Task: estimate the LDA result for PbFCl-type zirconium oxide sulfide ((001)-plane biaxial strain: +2%).
Answer: lowest optical phonon frequency at Γ (imaginary shown as negative) 170.0 cm⁻¹

Task: estimate the PBEsol result for BaCaW2O8 (I-4) (-1% biaxial strain in the (001) plane).
Answer: volume per atom 15 Å³ per atom

Q: What does SevenNet-0 (machine-learned potential) give for Al₃LuO₆ (R3, no. 146)?
A: The lowest optical phonon frequency at Γ (imaginary shown as negative) is 153.6 cm⁻¹.

Q: What does TASK give for CdSnO2 (P4mm)?
A: The conduction-band effective mass is 0.38 m_0.

Task: estimate the PET-OMat-S+D3(BJ) (machine-learned potential) result for Ca₃GeS (Imma, no. 74) (under uniaxial strain of -4.5% in the [010] direction).
Answer: volume per atom 27 Å³ per atom

Task: estimate the PBEsol result for C₃Hf₄N (Pm-3m, no. 221).
Answer: DOS within ~0.2 eV of E_F 0.173 states/eV per atom

Task: estimate the WC result for delafossite copper(I) aluminate (R-3m, no. 166) ((0001)-plane biaxial strain: +1.6%).
Answer: conduction-band effective mass 0.64 m_0

Task: estimate the LDA result for In₃Sb (Pm-3m, no. 221).
Answer: calculated E_gap 0.0 eV